First-principles data

Compound & Symmetry & Functional & Result \\
\hline
BaSc(BO$_3$)$_2$ & C2/c & r2SCAN & Ba 5p orbital occupancy per atom 5.9; mean energy of the filled barium 5p states measured from the valence band edge -10.34 eV; Sc 3d orbital occupancy per atom 1.1; mean energy of the filled scandium 3d states measured from the valence band edge -3.06 eV; B 2p orbital occupancy per atom 1.0; mean energy of the filled boron 2p states measured from the valence band edge -4.00 eV \\
SrAg2O2 & I41/amd & r2SCAN shifted to the HSE06 gap & calculated absorption edge offset above E$_g$ 0.57 eV; E$_{onset}$ (direct absorption, α = 10/μm) 3.52 eV; α$_{dir}$(589 nm) 0.00 per μm; maximum theoretical PV efficiency for a 0.5-micrometer-thick absorber (direct absorption only) 2.3 % \\
La3ZnO6 & Cmc21 & r2SCAN & J$_s$ 0.073 T; DOS spin polarization at E$_F$ -96 % \\
Ba$_3$Fe$_2$ZrO$_8$ & P$\bar{3}$m1 & r2SCAN+U & formation enthalpy -2.77 eV atom⁻¹ \\